First-principles data

InGaZnO4 in a low-density amorphous state at 4.75 g/cm³, In atom (with a share of the trapped electrons; neighbours O at 2.16, 2.19 and 2.23 Å; nearest metal Zn at 2.62 Å; 1.71 Å from the defect) at an O vacancy holding one H (charge -1; as H on metal; the missing O was bonded to 1 In, 1 Ga and 1 Zn; nearest metals In at 1.7 Å, Zn at 1.8 Å, Ga at 2.3 Å, In at 3.7 Å and In at 4.2 Å) by HSE06 on r²SCAN geometries (remark: such values missed their lab check, which had only other elements; a learned potential made the glass; metals trap two of the electrons, and in HSE06 such forms are almost never as stable as charge +1) → quadrupole coupling C_Q of ¹¹⁵In -441 MHz, field-gradient asymmetry η 0.60
amorphous In2O3, In atom (bonded to 5 O; 2.83 Å from the defect) at an O vacancy (charge +2; the missing O was bonded to 4 In; nearest metals In at 2.5 Å, In at 2.6 Å, In at 2.6 Å, In at 2.8 Å and In at 3.3 Å) by HSE06 on r²SCAN geometries (remark: such values missed their lab check, which had only other elements; a learned potential made the glass) → quadrupole coupling C_Q of ¹¹⁵In -256 MHz